- Au2 Ca2 In1 in Immm, No. 71: DFT-r2SCAN imaginary dielectric function ε2 (interband only) at 3 eV 4.4, imaginary dielectric function ε2 (interband only) at 5 eV 5.4